First-principles data

[SevenNet-0 (machine-learned potential)] Sn₂S₃Te in P3m1, no. 156, substitutional Cl impurity at the S site (ClS) (site 2 of 3), 1 in 12 (remark: doubtful: it includes the strain energy of another functional's geometry): substitutional energy = -0.8 eV
[LDA] Na₃AgIn₂ in Fd-3m, no. 227, neutral Na-on-In antisite defect (NaIn), 24-atom cell, from the pure elements (remark: doubtful: it includes the strain energy of another functional's geometry): formation enthalpy = 0.6 eV
[PBE] D023 ZrAl3 in I4/mmm, (100) surface, 6.0 Å film: γ_surf = 1.7 J/m²
[PBEsol] RuIr in P-6m2, (11-20) surface, 9.5 Å film: γ_surf = 3.8 J/m²
[PBEsol] (001)-oriented Al₄GeO₈ surface in C2/m, no. 12, 22.9 Å film: electron affinity (EA) = 4.9 eV
[HSEsol] SiGe₇ in Cmm2, no. 35, substitutional Mn impurity at the Ge site (MnGe) (site 4 of 4), under -1% of biaxial strain in the (110) plane, 1 in 28 (remark: doubtful: the moment doesn't fit the electron count, so bands are partly filled on this k-mesh): calculated E_gap (HOMO-LUMO) = 0.000 eV, total spin magnetic moment of the cell = 3.745 μ_B, largest local spin magnetic moment μ_spin = 3.935 μ_B
[PBEsol] (11-20)-oriented SnGeSeTe surface in R3m, no. 160, 4.2 Å film: calculated smallest direct gap = 0.876 eV
[MEAM (force field)] silicon carbide (SiC) in R-3m, no. 166, (11-20) facet, 7.7 Å film: γ_surf = 3.4 J/m² [experiment: SiC (hexagonal, P63mc): mean surface energy = 3 J/m²]
[r2SCAN] (110)-oriented zinc-blende boron arsenide surface, 15.2 Å film: ionization potential (IP) = 5.3 eV
[PBEsol] O3-lithium cobalt oxide, neutral Co-site vacancy (VCo), 28-atom cell, from the pure elements: formation enthalpy = 2.4 eV
[r2SCAN+D3(BJ)-ATM+SOC] InGaSeTe in Cm, no. 8, isolated sheet, 1 layer (remark: doubtful: it includes the strain energy of another functional's geometry): ΔEf = -0.5 eV/atom
[LAK] AlB3N4 in P-4m2, Hg substituting for B (site 2 of 2), 16.7% Hg (remark: doubtful: the moment doesn't fit the electron count, so bands are partly filled on this k-mesh): calculated largest energy gap near the Fermi level = 2.504 eV, calculated E_gap (HOMO-LUMO) = 0.000 eV
[LDA] (010)-oriented InAlN₂ surface in Pmc2₁, no. 26, 17.4 Å film: ionization potential (IP) = 5.4 eV
[PBE+D3(BJ)] Ta₃S₅Te in Cm, no. 8, isolated sheet, 2 layers: nearest-neighbor distance averaged over all atoms = 2.469 angstrom, thickness t measured between outermost atomic centres = 9.780 angstrom, mean interlayer distance = 6.271 angstrom
[LDA] TiV2W3N6 in Imm2: calculated band gap = 0.0 eV
[LAK] In4GaAlAs2P4 in Cm: energy of mixing ΔE_mix (reference states: In₄GaAlAs₆ and In₄GaAlP₆, both in space group Cm) = 7.623 meV/atom